DFT results

Formula  Case  Functional  Remark  Result
TS geometry for migration of atomic fluorine into the NiAl(100) surface terminated by Al  1.5 fluorine atoms nm⁻², on the path linking the energetically preferred surface and subsurface (to 2.15 Å depth) positions  rev-vdW-DF2  -  F local-mode frequency, lower of two normal to the migration path, host frozen 225 cm^-1; higher of the two F vibrational frequencies perpendicular to the path (host atoms fixed) 260 cm^-1
transition state for diffusion of F into the Si/Ti-terminated C54-TiSi2(131) surface  axes a < b < c, the most weakly bound atom of an adsorbed layer of 5.4 F atoms/nm² (4 per cell), with the others left on the surface, between its most stable site up to 2.15 Å deep and that 2.15 to 4.3 Å deep  rev-vdW-DF2  the saddle leads to a state with a displaced host atom  F local-mode frequency, lower of two normal to the migration path, host frozen 338 cm^-1; higher of the two F vibrational frequencies perpendicular to the path (host atoms fixed) 399 cm^-1
interstitial fluorine just below the silicon-terminated (10-12) surface of TaSi₂  least strongly bound atom of the F adlayer (4.9 nm⁻², 5 per cell), lowest-energy site at a depth of up to 2.15 Å, other adatoms remaining on the surface  rev-vdW-DF2  a host atom moved far off its site  smallest of the three fluorine vibration frequencies in the rigid-lattice approximation 243 cm^-1; frequency ν of the second stiffest of the three localized F modes with the host held fixed 271 cm^-1; vibrational wavenumber of F in the frozen host (highest of its three modes) 367 cm^-1